DFT results

- lead(II) chloride, freestanding sheet, uniaxially strained by +1% along a shortest lattice vector: RPBE electron affinity 4.18 eV
- MgZnAsCl, freestanding sheet: PBEsol+D3(BJ) (remark: doubtful) electron affinity 4.31 eV